Computed values

According to DFT-HSE06, Cu2TiSeTe2 (#36) has a computed band gap of 0.00 eV.